First-principles data

Task: estimate the r2SCAN meta-GGA result for neutral antisite barium on the yttrium sublattice in trigonal Cu₂YBaGe₂ (No. 164) (24-atom cell).
Answer: electronic DOS in a window of about ±0.4 eV centered on the Fermi energy 0.560 states/eV per atom

Q: What does HSE06 hybrid DFT give for Ag substituting for Si in TiSi2 (P3212) (1 in 18)?
A: The electronic DOS in a window of about ±0.4 eV centered on the Fermi energy is 0.376 states/eV per atom.

Q: What does DFT (PBEsol) give for tellurium incorporated on the chlorine sublattice in cubic VNaCs₂Cl₆ (No. 225) (8.33% Te)?
A: The electronic DOS in a window of about ±0.4 eV centered on the Fermi energy is 0.336 states/eV per atom, the spin polarisation of the electronic states near the Fermi level is 99.47 %, the total spin moment per cell is 3 μB and the largest atomic spin magnetic moment is 1.744 μB.

Task: estimate the DFT-LDA result for monoclinic ordered HfTaSe₃.₅Te₀.₅ (No. 6).
Answer: electronic DOS in a window of about ±0.4 eV centered on the Fermi energy 0.398 states/eV per atom

Q: What does DFT (PBEsol) give for orthorhombic Ta₄VTiHf₂Ge₄ (No. 38)?
A: The electronic DOS in a window of about ±0.4 eV centered on the Fermi energy is 0.555 states/eV per atom and the highest Gamma-point phonon wavenumber of the calculated cell is 274.2 cm^-1.

Task: estimate the HSE03 result for a neutral Rh interstitial in Ba4RhO (P2/m) (24-atom cell).
Answer: electronic DOS in a window of about ±0.4 eV centered on the Fermi energy 0.532 states/eV per atom

Task: estimate the DFT (PBEsol) result for a neutral H interstitial in CuCr2O4 (Fd-3m) (28-atom cell).
Answer: electronic DOS in a window of about ±0.4 eV centered on the Fermi energy 0.478 states/eV per atom, spin polarisation of the electronic states near the Fermi level 98.18 %, total spin moment per cell 21 μB and largest atomic spin magnetic moment 2.358 μB

Q: What does r2SCAN+SOC give for PtCu2 (I41/amd)?
A: The electronic DOS in a window of about ±0.4 eV centered on the Fermi energy is 0.506 states/eV per atom.

Task: estimate the DFT (PBEsol) result for rhombohedral Bi₃In₃S₈ (No. 166).
Answer: electronic DOS in a window of about ±0.4 eV centered on the Fermi energy 0.235 states/eV per atom

Q: What does r2SCAN+SOC give for a neutral ruthenium vacancy in cubic PdRuLa₂ (No. 225) (32-atom cell)?
A: The electronic DOS in a window of about ±0.4 eV centered on the Fermi energy is 0.548 states/eV per atom.

Q: What does DFT (PBEsol) give for orthorhombic RhIrMo₂ (No. 25)?
A: The electronic DOS in a window of about ±0.4 eV centered on the Fermi energy is 0.751 states/eV per atom.

Task: estimate the DFT (PBEsol) result for beryllium incorporated on the silicon sublattice in hexagonal Hf₅Si₃ (No. 193) (1 in 12).
Answer: electronic DOS in a window of about ±0.4 eV centered on the Fermi energy 0.481 states/eV per atom

Q: What does vdW-DF-cx give for the neutral germanium self-interstitial in trigonal V₁₀Ge₇ (No. 162) (34-atom cell)?
A: The electronic DOS in a window of about ±0.4 eV centered on the Fermi energy is 0.850 states/eV per atom.

Task: estimate the HSE06 hybrid DFT result for chromium incorporated on the molybdenum sublattice (site 1 of 4) in trigonal Mo₄TaCN₄ (No. 156) (25% Cr).
Answer: electronic DOS in a window of about ±0.4 eV centered on the Fermi energy 0.392 states/eV per atom

Task: estimate the HSE06 hybrid DFT result for neutral antisite copper on the aluminum sublattice in tetragonal AlCu₂Y₃ (No. 123) (24-atom cell).
Answer: electronic DOS in a window of about ±0.4 eV centered on the Fermi energy 0.544 states/eV per atom

Q: What does HSE06 hybrid DFT give for neutral antisite calcium on the magnesium sublattice in hexagonal MgCa₅ (No. 189) (36-atom cell)?
A: The electronic DOS in a window of about ±0.4 eV centered on the Fermi energy is 0.864 states/eV per atom.